Calculated properties

| Formula | System | Functional | Remark | Bader charge of the reacting Ti atom at the transition state [e] | Bader charge of the reacting N atom at the transition state [e] | Bader charge of the reacting Mo atom at the transition state [e] | Bader charge of the reacting C atom at the transition state [e] |
|---|---|---|---|---|---|---|---|
| TiN(100) (clean surface) | reaction Mo(cht)(CO)3 → Mo(cht)(CO)2* + CO* (and then CO leaves to the gas; Mo(cht)(CO)3 = tricarbonyl(cycloheptatriene)molybdenum) at a full inhibitor layer of bis(dimethylamino)dimethylsilane (bound by SiMe2(NMe2)2 → SiC4H12N* + C2H6N*; 1.1 per nm²), less one molecule per cell,, 1.78 nm² cell | r2SCAN+rVV10 | a spectator ligand has slipped on or left its metal | 1.81 | -1.82 | 1.26 | 0.68 |